We ran DFT (r2SCAN) on tetragonal Al2YGe in No. 123 and found that its heat of formation is -0.41 eV per atom.
We ran DFT (r2SCAN) on orthorhombic Ga9Ni4Ti11 in No. 65 and found that its heat of formation is -0.52 eV per atom.
When LiScI4 in C2/m is calculated with r2SCAN+rVV10, the heat of formation is -1.40 eV per atom.
When RbCdInCl6 in P312 is calculated with r2SCAN+rVV10, the heat of formation is -1.66 eV per atom.
We ran DFT (r2SCAN) on Mg6IrZn5 in P2/m and found that its heat of formation is -0.17 eV per atom.
We ran DFT (r2SCAN) on monoclinic Gd2CaB10O19 in No. 5 and found that its heat of formation is -2.90 eV per atom.
When cubic CuY8Se7 in No. 225 is calculated with DFT (r2SCAN), the heat of formation is -1.82 eV per atom.
We ran DFT (r2SCAN) on orthorhombic Ir13Y4Si9 in No. 59 and found that its heat of formation is -1.07 eV per atom.
When orthorhombic Bi2RhBa in No. 63 is calculated with r2SCAN+rVV10, the heat of formation is -0.68 eV per atom.
We ran r2SCAN+rVV10 on monoclinic Zn2Rb2Te2S in No. 12 and found that its heat of formation is -0.98 eV per atom.
When hexagonal InIr2Mg4Si in No. 187 is calculated with DFT (r2SCAN), the heat of formation is -0.41 eV per atom.
When SrLaAgS3 in P21/m is calculated with r2SCAN+rVV10, the heat of formation is -1.90 eV per atom.
We ran DFT (r2SCAN) on trigonal VPaCeO6 in No. 163 and found that its heat of formation is -3.37 eV per atom.
When rhombohedral SnPbK2Cl6 in No. 146 is calculated with r2SCAN+rVV10, the heat of formation is -1.70 eV per atom.
When Mn2Fe5 in P-1 is calculated with DFT (r2SCAN), the heat of formation is 0.11 eV per atom.
When monoclinic Y5LuS6 in No. 12 is calculated with DFT (r2SCAN), the heat of formation is -2.23 eV per atom.